Simulation summary

Task: estimate the r2SCAN+rVV10 result for K$_3$Na$_3$CuBr$_8$ (C2/m).
Answer: electron mass (along b) 3.7 m_e and electron mass (at 19° from the normal to the ab plane) 8.0 m_e

Task: estimate the r2SCAN+rVV10 result for In$_3$Se$_2$S$_2$ (C2/m).
Answer: bulk modulus 41 GPa